rubidium thallium molybdenum sulfide RbTlMoS4 (space group Cmcm) by r2SCAN+rVV10 → mean Bader charge (Rb) 0.85 e, mean Bader charge (Tl) 0.69 e, mean Bader charge (Mo) 1.62 e, mean Bader charge (S) -0.79 e
SrMg2ZnSn (space group I4mm) by DFT (r2SCAN) → colour CIELAB (L*) 81, colour CIELAB (a*) 2, colour CIELAB (b*) 8, colour CIELAB (C*) 9
SrCu4SbP2 (space group P4/mmm) by DFT (r2SCAN) → mean Bader charge (Sr) 1.45 e, mean Bader charge (Cu) 0.14 e, mean Bader charge (Sb) -0.10 e, mean Bader charge (P) -0.96 e
barium magnesium silver germanide BaMg2AgGe (space group I4mm) by DFT (r2SCAN) → resistivity times mean free path along worst axis 19.8 ×10⁻¹⁶ Ω m²